Simulation summary

Hg₄ZnSe₅ (space group R3m), (112̄0) slab, 6.5 Å thick film by DFT (PBE) -> calculated direct gap Eg,dir 0.810 eV
CoNiSi₂ (space group Pmn2₁), (010) slab, 10.3 Å thick film by WC -> surface energy per unit area 2.98 J/m^2
cubic perovskite potassium nickel trifluoride, neutral potassium vacancy (VK), simulation box of 40 atoms by r2SCAN meta-GGA -> average outward displacement of the defect's nearest neighbors 0.068 Å, maximum change in position of a host atom 0.068 Å
zinc-blende AlAs (space group F-43m), (110) surface, 10.0 Å film by PET-MAD-S 1.6 (machine-learned potential) -> surface energy per unit area 0.84 J/m^2
Pd₅CdAs (space group P4/mmm), neutral antisite palladium on the cadmium sublattice (PdCd), pure-element reservoirs, 28-atom supercell by r2SCAN meta-GGA -> defect formation enthalpy ΔHf 1.36 eV
Bi₂Sb₂Se₃Te₃ (space group Pm), sheet, thickness 1 layer by PBE+D4 -> E_form -0.17 eV per atom
Cs2PdI2F4 (space group C2/m), (100) surface, 8.8 Å film by DFT (PBE) -> calculated direct gap Eg,dir 1.249 eV
FeNiB₂ (space group P2₁/m), (010) slab, 7.5 Å thick film by DFT (PBEsol) (remark: doubtful) -> E_vac − E_CBM 5.29 eV
RuCoAl₂ (space group P4/mmm), (110) slab, 8.2 Å thick film by DFT (PBE) (remark: doubtful: it includes the strain energy of another functional's geometry) -> surface energy per unit area 2.18 J/m^2
Mo4S3Te5 (space group Cm), Se substituting for S (site 3 of 3), 1 in 6 by DFT-LDA (remark: doubtful: it includes the strain energy of another functional's geometry) -> substitutional energy 0.57 eV
Fe₃CoNi₂ (space group Pmmm), (110) slab, 8.2 Å thick film by DFT (PBE) -> workfunction 4.86 eV
C54 titanium disilicide, (010) slab, 6.1 Å thick film by DFT (PBE) (remark: doubtful: it includes the strain energy of another functional's geometry) -> surface energy per unit area 1.88 J/m^2
SnGe₃S₂Se₂ (space group Pm), neutral antisite tin on the germanium sublattice (SnGe) (site 4 of 4), simulation box of 32 atoms by rVV10 -> average outward displacement of the defect's nearest neighbors 0.082 Å, maximum change in position of a host atom 0.114 Å
In₂NAs (space group P3m1), cadmium incorporated on the indium sublattice (CdIn) (site 3 of 6), 16.7% Cd doping by r2SCAN meta-GGA -> DOS within ~0.4 eV of EF 0.213 states/eV per atom
ScAlSb₂ (space group R3m), (112̄0) slab, 8.9 Å thick film by HSE06 hybrid DFT (remark: doubtful: the cells may differ in a second way, such as a distortion that only some of them made, so their differences needn't come from the stated change) -> E_vac − E_CBM 4.52 eV
C15 ZrZn₂ (space group Fd3̄m), neutral hydrogen in an interstitial position (Hᵢ), 24-atom host supercell, Zn-rich regime by DFT (PBE) -> defect formation enthalpy ΔHf -0.13 eV
lithium thiogallate (space group Pmn2₁), neutral sulfur vacancy (VS) (next to 3 Ga and 1 Li), pure-element reservoirs, 32-atom supercell by DFT (PBE) (remark: doubtful: it includes the strain energy of another functional's geometry) -> defect formation enthalpy ΔHf 2.71 eV
RbKAl2F8 (space group Cmmm), Ge substituting for Al, 1 in 4 by PET-OMat-S (machine-learned potential) -> substitutional energy 6.55 eV
ThCr2Si2-type BaRh₂As₂ by r2SCAN+rVV10 -> calculated band gap 0.00 eV
GeSi₂N₄ (space group Pm), oxygen incorporated on the nitrogen sublattice (ON) (site 5 of 8), 1 of 16 replaced by DFT (PBEsol) -> a-axis length 7.754 Å, b-axis length 2.991 Å, lattice parameter c 7.785 Å, mean dopant–neighbour distance over the 3 closest atoms 1.827 Å, ΔV/V (per-atom volumes) 1.337 %
InGa₃Te₄ (space group P3m1), cadmium incorporated on the indium sublattice (CdIn), 1 of 4 replaced by PBE+D3(BJ) (remark: doubtful) -> DOS within ~0.4 eV of EF 0.119 states/eV per atom
Ti₂CrN₃ (space group P3̄m1), (101̄0) slab, 5.1 Å thick film by DFT-LDA -> workfunction 3.62 eV
Nb₃AsP₂ (space group Imm2), (010) slab, 5.1 Å thick film by AM05 -> workfunction 4.19 eV
Ti₂SiGe (space group Pmma), antimony incorporated on the silicon sublattice (SbSi), 12.5% Sb doping by r2SCAN meta-GGA -> DOS within ~0.4 eV of EF 0.531 states/eV per atom